First-principles data

According to rev-vdW-DF2, the surface reaction CH₃C(CH₂)CHC(CH₃)CH₂O(ads) + O(ads) → CH₃C(CH)CHC(CH₃)CH₂O(ads) + OH(ads) on Ru(0001) (remark: this method missed its lab check) has an activation barrier with respect to the separately adsorbed reactants of 1.44 eV.
At the r2SCAN+rVV10//rev-vdW-DF2 level, the reaction Mo(Cp)* + H* → Mo* + CpH* on Mo(110) (remark: the same calculation in rev-vdW-DF2 missed its lab check; the saddle is only one stage's, and another may be higher; the barrier may be far too high, as the path may not begin at the reactant's lowest pose; DFT didn't follow the whole path) shows an activation barrier with respect to the separately adsorbed reactants of 0.93 eV.